Computed values

With HSE06, we obtain for Al₃PtNb₂ [R3̄m] an elastic constant C33 of 382.2 GPa, an elastic constant C44 of 120.5 GPa, a ν_VRH of 0.234, a speed of sound (longitudinal, polycrystalline) of 6.434 km/s, a speed of sound (shear waves, polycrystal) of 3.792 km/s and a Debye temperature from elastic constants of 501.2 K.

Calculations on Sn₂Al₃RuSc₃ [P6̄2m] with PBEsol yield an elastic constant C33 of 162.4 GPa, an elastic constant C44 of 77.05 GPa, a ν_VRH of 0.244, a speed of sound (longitudinal, polycrystalline) of 5.639 km/s, a speed of sound (shear waves, polycrystal) of 3.280 km/s and a Debye temperature from elastic constants of 405.0 K.

Calculations on Zr5MoRh4 [P4/mmm] with PBEsol yield an elastic constant C33 of 264.7 GPa, an elastic constant C44 of 43.51 GPa, a ν_VRH of 0.381, a speed of sound (longitudinal, polycrystalline) of 5.087 km/s, a speed of sound (shear waves, polycrystal) of 2.230 km/s and a Debye temperature from elastic constants of 289.6 K.

With r²SCAN, we obtain for Ga₂Zr₆P [P6̄2m] an elastic constant C33 of 200.0 GPa, an elastic constant C44 of 81.54 GPa, a ν_VRH of 0.257, a speed of sound (longitudinal, polycrystalline) of 5.774 km/s, a speed of sound (shear waves, polycrystal) of 3.301 km/s and a Debye temperature from elastic constants of 402.1 K.